Within r²SCAN+rVV10, a neutral N vacancy (site 3 of 4) in ZnAl4GeN6 (space group Cm) (36-atom cell, from the pure elements) (remark: doubtful: it includes the strain energy of another functional's geometry) is found to have an E_f of 4.39 eV.

A (001) slab of Ni₄InSn₆ (space group I4̄2m) (14.1 Å film) was studied in DFT-PBEsol, where its density of electronic states g(E) within roughly 0.2 eV on either side of the Fermi level equals 0.477 states/eV per atom.